DFT results

- hexagonal Ag3Sb (No. 194): r2SCAN meta-GGA (remark: doubtful) density of states within about 0.2 eV of the Fermi energy 0.122 states/eV per atom
- monoclinic CaPbZrTiO6 (No. 6), biaxially strained by +1% in the (010) plane: DFT (PBEsol) a-axis length 4.380 Å, lattice constant b 3.887 Å, lattice parameter c 7.931 Å, D_calc 5.933 g/cc, mean distance to the closest neighbouring atom 2.009 Å, shortest bond length from Ti to its first coordination sphere 1.757 Å